Calculated properties

Calculations on vacancy-compensated Sc-doped Pca2₁ HfO2, Sc on 6.25% of cation sites and vacancies on 1.56% of O sites (polar-phase (001) in-plane lattice, ε∥ = +1%, this phase in its lowest-energy epitaxial orientation, single quasirandom Hf30Sc2O63 supercell) with r2SCAN+rVV10 yield a mean Bader charge of Sc of 2.12 e, a mean Bader charge of Hf of 2.73 e and a mean Bader charge of O of -1.37 e.